First-principles data

Calculations on substitutional Re on the Ga site in GaN (spin-polarized, total moment 1 μB at charge state +1 and 0 μB at charge state 0) with DD-r2SCAN yield a charge-state transition level (+1/0) referenced to the VBM of 3.12 eV and a charge-state transition level (+1/0) under the CBM of 0.57 eV.
Calculations on substitutional Na on the Si site in α-Si3N4 (Wyckoff position 6c, coordinated by 4 N at an average distance of 1.74 Å) with G0W0@r2SCAN + r2SCAN relaxation energies (remark: the host's gap may be too narrow; not converged with the cell's size; not checked against measurements) yield a charge-state transition level (0/-1) referenced to the VBM of 1.27 eV and a charge-state transition level (-1/-2) referenced to the VBM of 3.80 eV.
With r2SCAN with HSE06 band edges + a polaron self-interaction correction, we obtain for substitutional B on the Ga site in α-Ga2O3 (space group R-3c) (remark: the host's gap may be too narrow; the carriers probably lie mostly on the host's atoms) a charge-state transition level (+1/0) referenced to the VBM of 1.41 eV and a charge-state transition level (+1/0) under the CBM of 3.23 eV.
Calculations on substitutional H on the P site in In4AsP3 (space group P-43m) (ordered phase of the alloy) with DD-RSH-CAM yield a charge-state transition level (+2/0) referenced to the VBM of 0.50 eV and a charge-state transition level (+2/0) under the CBM of 0.67 eV.
Calculations on the V_Hf center (V = vanadium) in free-standing monolayer HfS2 (1T polytype) with r2SCAN+rVV10 + spin-orbit coupling (remark: such values missed their lab check) yield a charge-state transition level (+2/0) referenced to the VBM of -0.49 eV, a charge-state transition level (+2/0) under the CBM of 2.05 eV and a charge-state transition energy E(+2/0) on the absolute vacuum scale of -7.13 eV.
With HISS, we obtain for substitutional Mn on the Si site in zinc-blende SiGe (ordered compound, not a random alloy, M_tot(q = -1) = 4 μB, M_tot(q = -2) = 5 μB) (remark: this method missed its lab check) a charge-state transition level (-1/-2) referenced to the VBM of 0.80 eV and a charge-state transition level (-1/-2) under the CBM of 0.55 eV.
Calculations on the cross-layer Mo_TeV_Te complex in suspended monolayer 2H-MoTe2 with HSE06 (remark: such values missed their lab check) yield a charge-state transition level (+2/+1) referenced to the VBM of -0.46 eV, a charge-state transition level (+2/+1) under the CBM of 2.03 eV, a charge-state transition energy E(+2/+1) on the absolute vacuum scale of -5.67 eV, a charge-state transition level (+1/0) referenced to the VBM of 0.35 eV, a charge-state transition level (+1/0) under the CBM of 1.22 eV and a charge-state transition energy E(+1/0) on the absolute vacuum scale of -4.86 eV.
With HSE06, we obtain for substitutional B on the O site in zircon-type HfSiO4 (remark: the host's gap may be too narrow) a charge-state transition level (+1/-1) referenced to the VBM of 4.74 eV, a charge-state transition level (+1/-1) under the CBM of 2.47 eV, a charge-state transition level (-1/-2) referenced to the VBM of 5.34 eV, a charge-state transition level (-1/-2) under the CBM of 1.88 eV, a charge-state transition level (-2/-3) referenced to the VBM of 5.74 eV and a charge-state transition level (-2/-3) under the CBM of 1.48 eV.
With DD-RSH-CAM, we obtain for substitutional As on the Mg site in rutile MgF2 (space group P42/mnm) (remark: a charge may not be stable; the host's gap may be too wide) a charge-state transition level (-3/-4) referenced to the VBM of 12.92 eV and a charge-state transition level (-3/-4) under the CBM of 1.29 eV.
With r2SCAN+rVV10 + spin-orbit coupling, we obtain for substitutional Sn on the Se site in freestanding 1T-PtSe2 monolayer (remark: such values missed their lab check) a charge-state transition level (+1/0) referenced to the VBM of 0.04 eV, a charge-state transition level (+1/0) under the CBM of 1.35 eV, a charge-state transition energy E(+1/0) on the absolute vacuum scale of -5.71 eV, a charge-state transition level (0/-1) referenced to the VBM of 0.84 eV, a charge-state transition level (0/-1) under the CBM of 0.55 eV and a charge-state transition energy E(0/-1) on the absolute vacuum scale of -4.91 eV.
With r²SCAN, we obtain for Ga dissolved interstitially in low-k organosilicate glass (SiCOH) with two CH3 groups for every three Si (ground-state site in each structural model, averaged over models) (remark: not checked against measurements; the glass is a bond-switching model; inside a band) a charge-state transition level (+2/+1) referenced to the VBM of -0.31 eV.
Calculations on interstitial Pt in rhombohedral LaAlO3 (space group R-3c) with DD-RSH-CAM (remark: a lower state may be missing; spin-orbit coupling matters here, and is left out; less sure for a partly filled d or f shell; r2SCAN misplaces the host's 4f levels; the host's gap may be too wide; this method missed its lab check) yield a charge-state transition level (+2/0) referenced to the VBM of 4.27 eV and a charge-state transition level (+2/0) under the CBM of 2.12 eV.